Compound & Space group & System & Functional & IP [eV] \\
\hline
Ca4MgTe5 & R-3m & (11-20) surface, 6.6 Å film & DFT-PBEsol & 4.01 \\